Calculated properties

Compound	Space group	Case	Theory	Result
Li2Mo3Se4	No. 2	neutral selenium vacancy (V_{Se})	r2SCAN	change of the net moment by a vacancy 0.00 μB
ThRh2As	No. 14	-	HSE06	calculated band gap 0.0 eV